{"formula": "ZrSiC2", "sg": "#8", "xc": "GGA-PBEsol", "density [g/cm³]": 4.678, "mean distance to the nearest neighbour [Å]": 1.958, "lattice constant a [Å]": 21.69, "lattice constant b [Å]": 3.298, "lattice constant c [Å]": 5.834, "β of the conventional cell [°]": 102.7}
{"formula": "Y2ScGaN4", "sg": "#160", "xc": "HSE06+D3(BJ)", "computed band gap [eV]": 1.53}
{"formula": "Ru2Ni", "sg": "#164", "xc": "MACE-MPA-0 (machine-learned potential)", "shear modulus (Hill average) [GPa]": 132.8, "Young's modulus (Hill average) [GPa]": 337.8, "elastic constant C11 [GPa]": 508.0, "elastic constant C12 [GPa]": 172.1, "elastic constant C13 [GPa]": 120.1, "elastic constant C33 [GPa]": 402.1}
{"formula": "face-centered cubic copper", "case": "H_i^{0}, 27-atom supercell", "xc": "GGA-PBEsol", "density of states within about 0.4 eV of the Fermi level [states/eV per atom]": 0.298}
{"formula": "IrPdGe", "sg": "#129", "case": "v_Ir^{0}, 24-atom host supercell, chemical potentials taken from the elemental phases", "xc": "GGA-PBE", "formation energy [eV]": 0.46}
{"formula": "GeCN2O", "sg": "#9", "xc": "r²SCAN", "mean electron effective mass [m_e]": 0.68}
{"formula": "AlBN2", "sg": "R3m", "case": "(11-20) surface, 7.1 Å film", "xc": "HSE06@PBE", "ionization energy [eV]": 5.74}
{"formula": "CdI2-type MgI2", "sg": "P-3m1", "case": "sheet, 4 layers", "xc": "HSE06@PBE", "computed smallest direct gap [eV]": 4.853}
{"formula": "K4Na2Al2As3P", "sg": "#1", "case": "v_Na^{0}, 24-atom host supercell, chemical potentials taken from the elemental phases", "xc": "PBEsol+D3", "remark": "doubtful: it includes the strain energy of another functional's geometry", "formation energy [eV]": 1.67}
{"formula": "(11-20)-oriented CdZnO2 surface", "sg": "#160", "case": "6.7 Å thick layer", "xc": "SevenNet-0 (machine-learned potential)", "surface energy [J/m2]": 0.60}
{"formula": "(100)-oriented Co2Al3 surface", "sg": "#12", "case": "11.1 Å thick layer", "xc": "r²SCAN", "work function [eV]": 4.08}
{"formula": "(11-20)-oriented TlGaPAs surface", "sg": "#160", "case": "6.2 Å thick layer", "xc": "HSE06", "computed smallest direct gap [eV]": 1.072}
{"formula": "Ga6AlInP6As2", "sg": "#1", "xc": "GGA-PBEsol", "energy of mixing from Ga3AlP3As and Ga3InP3As in the Cm structure [meV/atom]": 1.159}
{"formula": "PdAl2", "sg": "#225", "case": "v_Al^{0}, 48-atom supercell, Al-rich conditions", "xc": "GGA-PBEsol", "remark": "doubtful", "formation energy [eV]": 2.26}
{"formula": "PbCdSnTe3", "sg": "#156", "xc": "PET-MAD-S 1.6 (machine-learned potential)", "formation energy [eV/atom]": -0.41}
{"formula": "(010)-oriented Ag3Zn surface", "sg": "#12", "case": "7.1 Å thick layer", "xc": "LDA", "surface energy [J/m2]": 1.38}
{"formula": "(100)-oriented Ag2CuSb surface", "sg": "#31", "case": "9.2 Å thick layer", "xc": "PBE+D3(BJ)", "remark": "doubtful: it includes the strain energy of another functional's geometry", "surface energy [J/m2]": 1.03}
{"formula": "(100)-oriented TiNiSi2 surface", "sg": "#31", "case": "7.6 Å thick layer", "xc": "LDA", "density of states within about 0.2 eV of the Fermi level [states/eV per atom]": 0.472}
{"formula": "K2MgZnF6", "sg": "I4/mmm", "case": "Na substituting for K, 1 in 6", "xc": "MACE-MPA-0 (machine-learned potential)", "substitution energy [eV]": 0.57}
{"formula": "CsRbTl2Bi4O8", "sg": "#5", "xc": "MACE-MPA-0 (machine-learned potential)", "formation energy [eV/atom]": -1.29}
{"formula": "(10-10)-oriented nickel monoaluminide surface", "sg": "#166", "case": "5.5 Å thick layer", "xc": "GGA-PBEsol", "mean distance to the nearest neighbour [Å]": 2.391, "distance between the film's outermost nuclei [Å]": 4.738, "shortest distance between two atoms [Å]": 2.340}
{"formula": "(11-20)-oriented Mg3ZnO4 surface", "sg": "#156", "case": "8.0 Å thick layer", "xc": "LDA", "surface energy [J/m2]": 1.50}
{"formula": "Re2MoO9", "sg": "#65", "case": "P_O (site 4 of 4), sublattice concentration 1/18", "xc": "LDA", "density of states within about 0.4 eV of the Fermi level [states/eV per atom]": 0.379}
{"formula": "hafnium oxide", "case": "(100)-oriented film, around 12 Å in thickness", "xc": "GGA-PBEsol", "lattice constant a [Å]": 3.213, "lattice constant b [Å]": 4.825, "mean distance to the nearest neighbour [Å]": 2.015, "height between the outermost atoms [Å]": 11.52}
{"formula": "LaCoSi", "case": "(100)-oriented film, slab thickness of about 8 Å, indexed in the ordered cell, Si atoms nearest the surface replaced with Pb", "xc": "GGA-PBE", "work function [eV]": 3.13}
{"formula": "AuAg", "sg": "#166", "xc": "PET-OMat-S (machine-learned potential)", "formation energy [eV/atom]": -0.03, "measured": "Ag0.5Au0.5 (alloy, Fm-3m): formation enthalpy -0.95 kcal/mol (solid solution)"}
{"formula": "BaSrPb2S4O16", "sg": "Pm", "xc": "GGA-PBE", "mean electron effective mass [m_e]": 1.17}
{"formula": "alpha-lithium aluminum hexahydride", "case": "Ge_Al (site 2 of 2), sublattice concentration 1/4", "xc": "r²SCAN", "net spin moment of the cell [μB]": 0.999, "largest spin moment on one atom [μB]": 0.236}
{"formula": "(110)-oriented aluminum antimonide surface", "sg": "#63", "case": "8.4 Å thick layer", "xc": "GGA-PBEsol", "mean distance to the nearest neighbour [Å]": 2.740, "distance between the film's outermost nuclei [Å]": 7.239, "shortest distance between two atoms [Å]": 2.727}
{"formula": "InGa3Al2N6", "sg": "#156", "case": "O_i^{0}, 36-atom supercell", "xc": "GGA-PBE", "largest shift of a host atom [Å]": 0.636}
{"formula": "TiSnSe4", "sg": "P2/m", "case": "As substituting for Se (next to 1 Sn and 2 Ti), 1 in 16", "xc": "r²SCAN", "remark": "doubtful: it includes the strain energy of another functional's geometry", "substitution energy [eV]": 0.97}
{"formula": "HfZrS2Se2", "sg": "#8", "case": "2D sheet, 2 ML", "xc": "PBE+D3(BJ)", "cleavage energy [J/m2]": 0.43}